Calculated properties

| crystal | space group | system | functional | remark | result |
|---|---|---|---|---|---|
| C | Fd-3m | Na on C's site, net spin 3 μB at charge 0 and 2 μB at charge -1 | r2SCAN meta-GGA | the spin is unsure; such values missed their lab check | full width at half maximum of the emission band at 0 K for electron capture at charge 0 0.04 eV; PL FWHM (0 K, hole capture, initial charge -1) 0.12 eV |
| A-La$_{2}$O$_{3}$ | - | chromium-on-lanthanum substitution (Cr$_\text{La}$), total spin moment of 3 μB in the 0 charge state and 4 μB in the -1 charge state | HISS | one vibration describes it poorly; the host also self-traps holes; such values missed their lab check | PL FWHM (0 K, hole capture, initial charge -1) 0.35 eV |
| diamond cubic Si | - | tellurium–germanium complex (Te$_\text{Si}$–Ge$_\text{Si}$), total spin moment of 1 μB in the +1 charge state and 0 μB in the 0 charge state | DD-r2SCAN | depends on the cell's size; such values missed their lab check | full width at half maximum of the emission band at 0 K for electron capture at charge +1 0.05 eV; PL FWHM (0 K, hole capture, initial charge 0) 0.05 eV |
| InGaZnO$_{4}$ | P2/m, no. 10 | zinc–nitrogen complex (Zn$_\text{Ga}$–N$_\text{O}$), ordered cations, at the O site with nearest neighbours 2 Ga + 2 Zn (d$_{avg}$ = 2.03 Å), spin moment 1 μB in the -1 charge state and 0 μB in the -2 charge state | DD-r2SCAN | the pair isn't bound at some charges; such values missed their lab check | PL FWHM (0 K, hole capture, initial charge -2) 0.42 eV |
| β-Ga$_{2}$O$_{3}$ | C2/m, no. 12 | sodium-on-gallium substitution (Na$_\text{Ga}$), Ga site, CN = 6 (O), d$_{avg}$ = 2.00 Å, M = 1 μB (q = -1), 0 μB (q = -2) | HSE06 hybrid DFT | such values missed their lab check | full width at half maximum of the emission band at 0 K for electron capture at charge -1 0.57 eV |
| 4H-SiC | - | chlorine–carbon complex (Cl$_\text{C}$–C$_\text{Si}$), hexagonal (h) C site and quasicubic (k) Si site, spin moment 0 μB (q = +3) and 1 μB (q = +2), metastable at q = +2 | HISS | such values missed their lab check | full width at half maximum of the emission band at 0 K for electron capture at charge +3 0.43 eV; PL FWHM (0 K, hole capture, initial charge +2) 0.46 eV |
| CaF$_{2}$ | Fm$\bar{3}$m, no. 225 | fluorine monovacancy (V$_\text{F}$), total spin moment of 1 μB in the 0 charge state and 0 μB in the -1 charge state | HISS | such values missed their lab check | PL FWHM (0 K, hole capture, initial charge -1) 0.59 eV |
| zinc-blende SiGe | - | oxygen–vacancy complex (O$_\text{i}$–V$_\text{Si}$), ordered-alloy cell, N↑ − N↓ equivalent to 1 μB with defect charge -1 and 0 μB with defect charge -2 | HISS | the same atoms are lower as another defect; such values missed their lab check | PL FWHM (0 K, hole capture, initial charge -2) 0.12 eV |
| hexagonal GaN | - | vacancy–zinc complex (V$_\text{Ga}$–Zn$_\text{Ga}$), N↑ − N↓ equivalent to 0 μB at q = 0 and 1 μB at q = -1, higher-lying local minimum at q = -1 | r2SCAN meta-GGA | the same atoms are lower as another defect; a lower electronic state was found; such values missed their lab check | PL FWHM (0 K, hole capture, initial charge -1) 0.38 eV |
| beta-Si$_{3}$N$_{4}$ | - | technetium-on-silicon substitution (Tc$_\text{Si}$), total spin moment of 3 μB in the -4 charge state and 2 μB in the -5 charge state | r2SCAN meta-GGA | one charge is never the lowest (negative U); an unsure charge correction; such values missed their lab check | PL FWHM (0 K, hole capture, initial charge -5) 0.48 eV |
| rutile SnO$_{2}$ | P4$_{2}$/mnm, no. 136 | oxygen monovacancy (V$_\text{O}$), total spin moment of 1 μB in the +1 charge state and 0 μB in the 0 charge state | HISS | such values missed their lab check | PL FWHM (0 K, hole capture, initial charge 0) 0.49 eV |
| BN | F$\bar{4}$3m, no. 216 | nitrogen monovacancy (V$_\text{N}$), total spin moment of 0 μB in the +1 charge state and 1 μB in the 0 charge state | r2SCAN meta-GGA | such values missed their lab check | PL FWHM (0 K, hole capture, initial charge 0) 0.74 eV |